DFT results

rev-vdW-DF2 gives CO adsorbate on the aluminum-terminated (001) face of θ-CuAl<sub>2</sub> a shortest interfacial C–Al bond, adsorbate C to surface Al of 2.00 Å, a shortest interfacial C–Cu bond, adsorbate C to surface Cu of 2.02 Å, a shortest interfacial O–Al bond, adsorbate O to surface Al of 1.95 Å and a length of the C–O bond in the adsorbed state of 1.48 Å. rev-vdW-DF2 predicts that c-[C(CHC)CHCHCHCH] adsorbed on RuAl(100) with Al termination has a shortest interfacial C–Al bond, adsorbate C to surface Al of 1.94 Å, a shortest interfacial C–Ru bond, adsorbate C to surface Ru of 2.21 Å and a longest C–C bond in the adsorbed species of 1.47 Å. rev-vdW-DF2 gives CpH adsorbed on Al-terminated Al3Ti(110) a shortest interfacial C–Al bond, adsorbate C to surface Al of 2.18 Å and a longest C–C bond in the adsorbed species of 1.52 Å. rev-vdW-DF2 gives the CH<sub>3</sub>CCH/NiAl(110) adsorption system (Al/Ni-terminated, 12.8 Al/nm² preadsorbed) (in-plane cell area 0.94 nm²) a shortest interfacial C–Al bond, adsorbate C to surface Al of 2.00 Å, a length of the C–H bond in the adsorbed state of 1.10 Å and a longest C–C bond in the adsorbed species of 1.51 Å. rev-vdW-DF2 predicts that CCHCHCHC on the Al/Sc-terminated (111) surface of Al<sub>3</sub>Sc has a shortest interfacial C–Al bond, adsorbate C to surface Al of 2.02 Å, a shortest interfacial C–Sc bond, adsorbate C to surface Sc of 2.17 Å, a longest C–C bond in the adsorbed species of 1.41 Å and a largest C-H bond length inside the adsorbate of 1.10 Å. rev-vdW-DF2 predicts that C2H5 adsorbed on Al-terminated Al3Ta(110) has a shortest interfacial C–Al bond, adsorbate C to surface Al of 2.02 Å, a largest C-H bond length inside the adsorbate of 1.11 Å and an internal C-C bond length of the adsorbate of 1.53 Å.